Crystal  Symmetry  Case  Method  Result  experiment
rhombohedral Cd5SeTe4  R3m  biaxial ε_∥ = -0.8%, (0001) plane  PBEsol  lattice constant a 4.501 Å; lattice constant c 55.87 Å; density 5.851 g/cm³; mean distance to the nearest neighbour 2.749 Å; shortest distance from Te to its first shell of neighbours 2.786 Å; longest distance from Te to its first shell of neighbours 2.814 Å  -
TiGeO4  Cmmm  -0.5% biaxial strain in the (010) plane  PBEsol  lattice constant a 6.367 Å; lattice constant b 6.435 Å; lattice constant c 2.882 Å; density 5.189 g/cm³; mean distance to the nearest neighbour 1.905 Å; shortest distance from O to its first shell of neighbours 1.895 Å  -
ZrVZn  P-62c  -  PBE  lattice constant a 7.908 Å; lattice constant c 5.776 Å  -
tetragonal Cs2NaYCl6 (cesium sodium yttrium chloride)  I4/mmm  -  r2SCAN  lattice constant a 7.583 Å; lattice constant c 10.73 Å; density 3.178 g/cm³; mean distance to the nearest neighbour 2.871 Å  -
monoclinic Pb3SSe2  C2/m  -  r2SCAN  lattice constant a 7.484 Å; lattice constant b 12.96 Å; lattice constant c 4.318 Å; density 7.876 g/cm³; mean distance to the nearest neighbour 3.028 Å; β of the conventional cell 125.2 °  -
trigonal AlGa2Sb3  P3m1  -  PBE  lattice constant a 4.400 Å; lattice constant c 10.77 Å; density 4.891 g/cm³; mean distance to the nearest neighbour 2.692 Å  -
tetragonal Bi2GaTl  P4/mmm  at p = 1.5 GPa  PBE  lattice constant a 4.790 Å; lattice constant c 4.983 Å; density 10.05 g/cm³; mean distance to the nearest neighbour 3.387 Å; shortest distance from Tl to its first shell of neighbours 3.387 Å; longest distance from Tl to its first shell of neighbours 3.456 Å  -
monoclinic Ag2Cr9O19  C2/m  -  PBE+U  lattice constant a 12.20 Å; lattice constant b 3.861 Å; lattice constant c 15.20 Å; β of the conventional cell 103.8 °  -
Pt3Se4Te2  P3m1  +2% biaxial strain in the (0001) plane  rev-vdW-DF2  lattice constant a 3.970 Å; lattice constant c 14.62 Å; density 9.621 g/cm³; mean distance to the nearest neighbour 2.615 Å; shortest distance from Te to its first shell of neighbours 2.667 Å; longest distance from Te to its first shell of neighbours 2.674 Å  -
monoclinic GaHgSb2Zn  P2/m  -  PBE  lattice constant a 4.440 Å; lattice constant b 4.241 Å; lattice constant c 7.402 Å; density 7.209 g/cm³; mean distance to the nearest neighbour 2.880 Å; β of the conventional cell 106.8 °  -
SnSiGe2O8  P-1  +0.5% biaxial strain in the (001) plane  r2SCAN  lattice constant a 4.483 Å; lattice constant b 5.320 Å; lattice constant c 5.285 Å; density 6.021 g/cm³; mean distance to the nearest neighbour 1.845 Å; shortest distance from Si to its first shell of neighbours 1.788 Å  -
orthorhombic CuH4P  Cmmm  at p = 4 GPa  rev-vdW-DF2  lattice constant a 5.792 Å; lattice constant b 5.800 Å; lattice constant c 2.768 Å; density 3.520 g/cm³; mean distance to the nearest neighbour 1.745 Å; mean distance from the P site to its 6 nearest neighbours 1.740 Å  -
orthorhombic Ag2Mo5  Fmmm  biaxial ε_∥ = -0.75%, (001) plane  r2SCAN  lattice constant a 3.158 Å; lattice constant b 4.297 Å; lattice constant c 32.85 Å; density 10.36 g/cm³; mean distance to the nearest neighbour 2.666 Å; shortest distance from Ag to its first shell of neighbours 2.666 Å  -
tetragonal H4Li2Pd  I4/mmm  -  PBE  lattice constant a 4.840 Å; lattice constant c 5.658 Å; density 3.116 g/cm³; mean distance to the nearest neighbour 1.810 Å; shortest distance from Pd to its first shell of neighbours 1.646 Å; longest distance from Pd to its first shell of neighbours 1.646 Å  -
Sn4Ge9Si3  P3m1  +3% uniaxial strain along [0001]  PBEsol  lattice constant a 4.109 Å; lattice constant c 27.94 Å; density 4.929 g/cm³; mean distance to the nearest neighbour 2.510 Å; shortest distance from Si to its first shell of neighbours 2.441 Å; longest distance from Si to its first shell of neighbours 2.567 Å  -
vacancy-ordered double perovskite cesium hexachlorostannate  Fm-3m  -  PBE  lattice constant a 10.76 Å; density 3.184 g/cm³; mean distance to the nearest neighbour 2.775 Å; shortest distance from Cs to its first shell of neighbours 3.810 Å; longest distance from Cs to its first shell of neighbours 3.810 Å  a = 10.37 Å (K2PtCl6 type (J1_1))